Ti4MoCo3 (P4/mmm), (110) surface, 8.5 Å film; HSE06; work function Φ 4.3 eV
hexagonal ZnRh3La2 (10-10) surface (P63/mmc), t_film = 4.8 Å; r2SCAN+SOC; work function Φ 2.6 eV
tetragonal ScGeSe (100) surface (P4/nmm), t_film = 11.0 Å; PBEsol; work function Φ 4.4 eV
Pt2Ga2Al (P-3m1), (10-10) surface, 11.0 Å film; MS-PBEl; work function Φ 4.8 eV
Sn7Au2Ni4, (001)-oriented film, around 8 Å in thickness, indices relative to the ordered structure's axes, outermost Sn exchanged for Pb; r²SCAN; work function Φ 4.5 eV
AlPtCa, (10-10)-oriented film, around 12 Å in thickness, indices relative to the ordered structure's axes, outermost Ca exchanged for Zr; r²SCAN; work function Φ 3.6 eV
tetragonal NiPd2Co2 (110) surface (I4mm), t_film = 5.5 Å; PBEsol; work function Φ 5.0 eV
GaCo3Mg2, (10-10)-oriented film, around 8 Å in thickness, indices relative to the ordered structure's axes, outermost Co exchanged for Cu; HSE06 (remark: doubtful); work function Φ 3.6 eV